Computed values

Ge5P6Pb in Cm by rVV10 -> bulk modulus 41 GPa
Ag2RuSc3 in P4/mmm by HSE06 -> bulk modulus 98 GPa
CsRb3Pt2H4 in Amm2 by PBEsol -> bulk modulus 17 GPa
Fe2MoNiTa2 in C2/m by PBEsol -> bulk modulus 254 GPa